[LAK] WNi2 [Immm]: D(E) averaged from about 0.2 eV below to about 0.2 eV above E_F = 0.550 states/eV per atom, average Fermi velocity = 4.449 10⁵ m/s
[r2SCAN] CuNiMg2 [Fm-3m]: D(E) averaged from about 0.2 eV below to about 0.2 eV above E_F = 0.413 states/eV per atom, average Fermi velocity = 8.023 10⁵ m/s, free-carrier plasma energy averaged over all directions = 7.226 eV, product of resistivity and electron mean free path, averaged over directions = 8.038 10⁻¹⁶ Ω m²